rev-vdW-DF2 gives the reaction CH2C(O)CHCHCH* + O* → CH2C(O)CHCCH* + OH* on the Mo(110) surface (remark: this method missed its lab check) a transition-state energy relative to the separately adsorbed reactants of 1.61 eV.
rev-vdW-DF2 gives the reaction CHC* + O* → C2* + OH* on Ru(10-15) (remark: this method missed its lab check; a lower path, on which other bonds change too, may exist) a transition-state energy relative to the separately adsorbed reactants of 2.12 eV.